Simulation summary

We ran LAK on r2SCAN geometries on an In atom (bonded to 5 O at 2.09 to 2.24 Å) in amorphous InGaZnO4 (quenched sample no. 7, free of defects) (remark: such values missed their lab check, which had only other elements; a learned potential made the glass) and found that its quadrupole coupling constant C_Q of ¹¹⁵In is -154 MHz.
When an In atom (bonded to 6 O at 2.05 to 2.36 Å) in amorphous oxide with a metal composition of In:Ga:Zn = 2:2:1 (quenched sample no. 4, free of defects) is calculated with r2SCAN with semicore states (remark: such values missed their lab check, which had only other elements; a learned potential made the glass), the quadrupole coupling constant C_Q of ¹¹⁵In is 86 MHz.
We ran r²SCAN on an In atom (bonded to 6 O; 3.96 Å from the defect) at an O vacancy (charge +2; the missing O was bonded to 2 In and 2 Ga; nearest metals Ga at 2.0 Å, In at 2.4 Å, In at 3.0 Å, Ga at 3.1 Å and In at 3.3 Å) in amorphous In-Ga-O with In:Ga = 1:5 (remark: such values missed their lab check, which had only other elements; a learned potential made the glass; includes a lasting rearrangement of the glass) and found that its quadrupole coupling constant C_Q of ¹¹⁵In is 169 MHz and its electric-field-gradient (EFG) asymmetry η is 0.51.
When an In atom (bonded to 5 O; 3.72 Å from the defect) at an O vacancy holding one H (charge +1; as H on metal; the missing O was bonded to 3 In and 1 Ga; nearest metals In at 2.0 Å, Ga at 2.0 Å, In at 2.7 Å, In at 3.3 Å and Ga at 3.6 Å) in amorphous oxide with a metal composition of In:Ga:Zn = 2:1:1 is calculated with HSE06 on r2SCAN geometries (remark: such values missed their lab check, which had only other elements; a learned potential made the glass), the quadrupole coupling constant C_Q of ¹¹⁵In is 183 MHz.